DFT results

With the RPA on the bulk modulus (on r2SCAN's orbitals), we obtain for TaGaAl2 (I4/mmm, #139) a bulk modulus by the RPA of 137 GPa.
With BEEF-vdW, we obtain for Sc5AlSe4 (I4/m, #87) (compare: mixture) a formation energy in BEEF-vdW of -1.298 eV per atom, a spread of the formation energy over BEEF-vdW's ensemble of 0.152 eV per atom, a spread of the energy above the mixture of its competing phases of 36 meV per atom and a share of the ensemble in which it lies below the mixture of its competing phases of 4 %.
With r2SCAN+rVV10, we obtain for Ca4SnS5 (I4/mmm, #139) a density of 3.15 g/cm³, an energy above competing phases of 27 meV/atom and a cohesive energy of 4.83 eV/atom.
Calculations on Cu2FeO2(BO3) (P21/c) with HSE yield a calculated band gap of 3.14 eV.
With r²SCAN, we obtain for Ta5B6 (Cmmm, #65) a shear modulus of 228 GPa and a Young's modulus of 548 GPa.
With the RPA on a reaction (on r2SCAN's orbitals), we obtain for half-Heusler ZrRhSb an energy to give off solid Sb by the RPA of 1.64 eV per Sb atom.
With r²SCAN, we obtain for Sr2CuIn3 (11-2) (Cm, #8) a surface energy of 0.68 J/m².
Calculations on Mn5Fe3 (Cmmm, #65) with r²SCAN yield a bulk modulus of 120 GPa.